Calculated properties

YNi$_2$Sn$_2$ in I4/mmm; r²SCAN; permittivity at 633 nm (ε1): 3.7; permittivity at 633 nm (ε2): 9.1
Mg$_4$Ag$_3$Bi in R$\bar{3}$m; r²SCAN; permittivity at 633 nm (ε1): -12; permittivity at 633 nm (ε2): 23
MgVRuIr in F$\bar{4}$3m; r²SCAN; permittivity at 633 nm (ε1): 16; permittivity at 633 nm (ε2): 53
Hf$_3$Pd$_4$ in R$\bar{3}$; r²SCAN; permittivity at 633 nm (ε1): -2.3; permittivity at 633 nm (ε2): 14
CuAg$_5$Au$_2$ in Pbam; r²SCAN; permittivity at 633 nm (ε1): -14; permittivity at 633 nm (ε2): 2.2
CuAgSn in F-43m; r²SCAN; permittivity at 633 nm (ε1): -12; permittivity at 633 nm (ε2): 3.5
Ca$_3$Ag$_3$AsP$_2$ in P$\bar{6}$2m; r²SCAN; permittivity at 633 nm (ε1): 14; permittivity at 633 nm (ε2): 5.5
ThCu$_2$In in P6$_3$/mmc; r²SCAN; permittivity at 633 nm (ε1): -8.8; permittivity at 633 nm (ε2): 22
Y$_2$Pt$_4$CuGe$_3$ in P$\bar{4}$m2; r²SCAN; permittivity at 633 nm (ε1): -3.6; permittivity at 633 nm (ε2): 14
Y$_2$CoRhAl$_4$ in Amm2; r²SCAN; permittivity at 633 nm (ε1): -0.97; permittivity at 633 nm (ε2): 17
BaAlGeF in P4/nmm; r²SCAN; permittivity at 633 nm (ε1): 12; permittivity at 633 nm (ε2): 1.9
Zr$_3$Nb$_2$Ir$_3$ in P6$_3$/mcm; r²SCAN; permittivity at 633 nm (ε1): 4.5; permittivity at 633 nm (ε2): 26
ScZr2Cu2 in P4/mbm; r²SCAN; permittivity at 633 nm (ε1): -4.9; permittivity at 633 nm (ε2): 12
Mg$_4$PtCu$_2$ in R$\bar{3}$m; r²SCAN; permittivity at 633 nm (ε1): -16; permittivity at 633 nm (ε2): 21
InCr2S4 in Fd-3m; r²SCAN; permittivity at 633 nm (ε1): 6.7; permittivity at 633 nm (ε2): 2.4
Ho$_5$Si$_3$B in P6$_3$/mcm; r²SCAN; permittivity at 633 nm (ε1): 3.2; permittivity at 633 nm (ε2): 15
LaMgB$_{12}$ in P4/mmm; r²SCAN; permittivity at 633 nm (ε1): 6.8; permittivity at 633 nm (ε2): 1.5
CaYPdAu in F$\bar{4}$3m; r²SCAN; permittivity at 633 nm (ε1): -6.7; permittivity at 633 nm (ε2): 9.5
CoBe$_5$ in F$\bar{4}$3m; r²SCAN; permittivity at 633 nm (ε1): 9.0; permittivity at 633 nm (ε2): 16
Sr$_2$SnGeN in P2$_1$/m; r2SCAN+rVV10; permittivity at 633 nm (ε1): 9.9; permittivity at 633 nm (ε2): 11
AgZn in Cmcm; r²SCAN; permittivity at 633 nm (ε1): -14; permittivity at 633 nm (ε2): 11
SrIr4P3 in P4/mmm; r²SCAN; permittivity at 633 nm (ε1): 6.8; permittivity at 633 nm (ε2): 19
Sc$_6$SbSe$_5$ in C2/m; r²SCAN; permittivity at 633 nm (ε1): 0.04; permittivity at 633 nm (ε2): 2.9
LaSc2Cu4Al in R-3m; r²SCAN; permittivity at 633 nm (ε1): -9.1; permittivity at 633 nm (ε2): 11